Calculated properties

Compound	Symmetry	Case	Functional	Remark	Result
molybdenum monocarbide (MoC)	P-6m2, hexagonal	Re in solid solution, Δμi ≤ 0 and vacancy E_f ≥ 0 as the only bounds on the rich limits, no limits from other compounds	RPBE on r2SCAN geometries	the same calculation in r2SCAN missed its lab check; this route is in doubt	equilibrium activation energy Q for diffusion via Mo vacancies in the Mo-rich limit, measured from its lowest-energy site 8.68 eV; Q (V_Mo mechanism, equilibrium, C-rich, from the most stable site) 8.31 eV
Mo3Si	Pm-3n	dissolved Ge, rich limits set by the pure elements or spontaneous vacancies, ignoring other compounds	r2SCAN meta-GGA	this method missed its lab check; this route is in doubt	equilibrium activation energy Q for diffusion via Mo vacancies in the Mo-rich limit, measured from its lowest-energy site 6.68 eV; Q (V_Mo mechanism, equilibrium, Si-rich, from the most stable site) 4.47 eV
molybdenum phosphide (MoP)	P-6m2, hexagonal	Sn in solid solution, Δμi ≤ 0 and vacancy E_f ≥ 0 as the only bounds on the rich limits, no limits from other compounds	optB86b-vdW on r2SCAN geometries	the same calculation in r2SCAN missed its lab check; this route is in doubt	equilibrium activation energy Q for diffusion via Mo vacancies in the Mo-rich limit, measured from its lowest-energy site 8.61 eV; Q (V_Mo mechanism, equilibrium, P-rich, from the most stable site) 4.50 eV
dimolybdenum carbide (Mo₂C)	Pbcn, orthorhombic	Sb in solid solution, Δμi ≤ 0 and vacancy E_f ≥ 0 as the only bounds on the rich limits, no limits from other compounds	RPBE on r2SCAN geometries	the same calculation in r2SCAN missed its lab check; this route is in doubt	equilibrium activation energy Q for diffusion via Mo vacancies in the Mo-rich limit, measured from its lowest-energy site 4.46 eV; Q (V_Mo mechanism, equilibrium, C-rich, from the most stable site) 4.18 eV
molybdenum mononitride (MoN)	Pnma, orthorhombic	Y in solid solution, Δμi ≤ 0 and vacancy E_f ≥ 0 as the only bounds on the rich limits, no limits from other compounds	RPBE on r2SCAN geometries	the same calculation in r2SCAN missed its lab check; the perfect host can distort, which makes this less sure; this route is in doubt	equilibrium activation energy Q for diffusion via Mo vacancies in the Mo-rich limit, measured from its lowest-energy site 2.93 eV; Q (V_Mo mechanism, equilibrium, N-rich, from the most stable site) 2.49 eV
Mo3Al	Pm-3n	dissolved Ga, rich limits set by the pure elements or spontaneous vacancies, ignoring other compounds	RPBE on r2SCAN geometries	the same calculation in r2SCAN missed its lab check; this route is in doubt	equilibrium activation energy Q for diffusion via Mo vacancies in the Mo-rich limit, measured from its lowest-energy site 7.04 eV; Q (V_Mo mechanism, equilibrium, Al-rich, from the most stable site) 5.50 eV